Compound & Symmetry & Case & Functional & Remark & E$_{surf}$ [J/m²] \\
\hline
LiTiPtAl & F-43m & (331) surface & r²SCAN+rVV10 & may be polar & 2.20 \\
CsCl-type BeNi & - & (210) surface, spin-restricted & PBE & - & 2.52 \\